With rev-vdW-DF2//r²SCAN+rVV10, we obtain for the reaction SiH2CH3* + H* → SiH2* + CH4(g) (elimination from an adsorbed fragment; the group's CH3 leaves with the other site's H) at neighbouring atoms of two dimers in one row (Ge-SiH2CH3 and Ge-H) on otherwise H-covered Si(001)-2×1 (2.36 nm² cell) (remark: not checked against measurements; the path's product lies well above the lowest) an Eb,rev referenced to the adsorbed products of 0.62 eV.

With hybrid DFT (HSE06), we obtain for a Si dangling bond (backed by three Si) near the interface of HfO2/SiO2 on Si(001) (model 2) (0.6 Å into the Si from interface 1, the upper (001) face of Si against SiO2, total charge 0, reaction: Si• + H2 → Si-H + H) (remark: one path at one site in one model; the products have a lower arrangement; this method missed its lab check) a reverse reaction barrier of 0.05 eV and an EFS − EIS of 1.09 eV.